According to PBEsol, YNiAl2 (space group Cmmm) has a density of states N(E) averaged over approximately E_F ± 0.2 eV of 0.622 states/eV per atom, a G_VRH of 48.69 GPa, an isotropic Young's modulus in the Voigt–Reuss–Hill (VRH) scheme of 125.1 GPa, a Voigt-Reuss-Hill Poisson ratio ν_VRH of 0.285, a v_L (polycrystal) of 5.904 km/s and a transverse acoustic velocity v_T in polycrystalline form of 3.240 km/s.
According to HSE12s, SrCa2Zn2Si2 (space group R-3m) has a density of states N(E) averaged over approximately E_F ± 0.2 eV of 0.257 states/eV per atom.
At the MS-PBEl level, a thin (10-10)-oriented layer of Fe3Sn (roughly 9 angstroms thick) shows a density of states N(E) averaged over approximately E_F ± 0.2 eV of 0.609 states/eV per atom, a spin polarization around the Fermi energy of -28.89 % and a largest local magnetic moment (spin contribution) of 2.623 μB.
According to mBEEF, a (101) slab of Co2PtAl3 (space group P4/mmm) (slab thickness = 10.7 Å) has a density of states N(E) averaged over approximately E_F ± 0.2 eV of 0.414 states/eV per atom.
At the HSE06 level, the (110) surface of RuRhCo (space group I4mm) (9.3 Å film) shows a density of states N(E) averaged over approximately E_F ± 0.2 eV of 0.578 states/eV per atom, a spin polarization around the Fermi energy of -12.91 % and a largest local magnetic moment (spin contribution) of 2.239 μB.
At the PBEsol level, a (11-20) slab of Hf2PSe (space group R3m) (slab thickness = 7.2 Å) shows a density of states N(E) averaged over approximately E_F ± 0.2 eV of 0.675 states/eV per atom.
At the PBEsol level, the (10-10) surface of Nb (space group P63/mmc) (9.4 Å film) shows a density of states N(E) averaged over approximately E_F ± 0.2 eV of 1.220 states/eV per atom.
At the r2SCAN level, a (010) slab of Pd8AuIn2 (space group Immm) (slab thickness = 10.6 Å) shows a density of states N(E) averaged over approximately E_F ± 0.2 eV of 0.666 states/eV per atom.
At the r²SCAN+rVV10 level, the (100) surface of Y3Ni2Si2 (space group Immm) (8.0 Å film) shows a density of states N(E) averaged over approximately E_F ± 0.2 eV of 0.875 states/eV per atom.
According to TM, a (100) slab of NiAgCu2 (space group I4/mmm) (slab thickness = 7.5 Å) (remark: doubtful) has a density of states N(E) averaged over approximately E_F ± 0.2 eV of 0.622 states/eV per atom.
At the r2SCAN level, a thin (001)-oriented layer of SrIrIn2 (roughly 8 angstroms thick) (remark: doubtful) shows a density of states N(E) averaged over approximately E_F ± 0.2 eV of 0.519 states/eV per atom.
According to r2SCAN, a (11-20) slab of SrNi2Ge (space group R-3m) (slab thickness = 6.1 Å) has a density of states N(E) averaged over approximately E_F ± 0.2 eV of 0.686 states/eV per atom.
At the HSE06 level, a (001) slab of Ti3Cu2Al4 (space group C2/m) (slab thickness = 6.8 Å) shows a density of states N(E) averaged over approximately E_F ± 0.2 eV of 0.406 states/eV per atom.
At the r²SCAN+rVV10 level, AgCu5Zn4 (space group P4/mmm) shows a density of states N(E) averaged over approximately E_F ± 0.2 eV of 0.252 states/eV per atom.
According to HISS+SOC, a (110) slab of AuNiSb (space group F-43m) (slab thickness = 8.5 Å) has a density of states N(E) averaged over approximately E_F ± 0.2 eV of 0.362 states/eV per atom.
At the HSE06 level, a (100) slab of PtSi2 (space group Pnnm) (slab thickness = 11.3 Å) shows a density of states N(E) averaged over approximately E_F ± 0.2 eV of 0.348 states/eV per atom.
According to PBEsol, the (11-20) surface of CaYPt4In2 (space group P-6m2) (6.8 Å film) (remark: doubtful) has a density of states N(E) averaged over approximately E_F ± 0.2 eV of 0.395 states/eV per atom.
According to r2SCAN, the (100) surface of CaPt2GaSi (space group P4/nmm) (6.2 Å film) has a density of states N(E) averaged over approximately E_F ± 0.2 eV of 0.396 states/eV per atom.
At the MS-B86bl level, Ti3Pd4In2 (space group P-3m1) shows a density of states N(E) averaged over approximately E_F ± 0.2 eV of 0.805 states/eV per atom, a spin polarization around the Fermi energy of 14.97 % and a largest local magnetic moment (spin contribution) of 0.734 μB.
At the r2SCAN level, a (10-10) slab of Zr3IrNi2Zn3 (space group P-62m) (slab thickness = 6.1 Å) shows a density of states N(E) averaged over approximately E_F ± 0.2 eV of 0.956 states/eV per atom.
According to mBEEF, a (11-20) slab of VMo2CrN4 (space group P-6m2) (slab thickness = 5.5 Å) has a density of states N(E) averaged over approximately E_F ± 0.2 eV of 0.576 states/eV per atom.
According to r²SCAN+SOC, a (110) slab of Mg4ZrAg5 (space group P4/mmm) (slab thickness = 4.5 Å) has a density of states N(E) averaged over approximately E_F ± 0.2 eV of 0.690 states/eV per atom.
According to rVV10, a 2D slab of SnAsTe3 (space group R3m) (number of layers: 1) has a density of states N(E) averaged over approximately E_F ± 0.2 eV of 0.579 states/eV per atom.
According to r2SCAN, Ti3Sb (space group Pm-3m) has a density of states N(E) averaged over approximately E_F ± 0.2 eV of 1.292 states/eV per atom and a mean Fermi velocity ⟨v_F⟩ of 2.466 10⁵ m/s.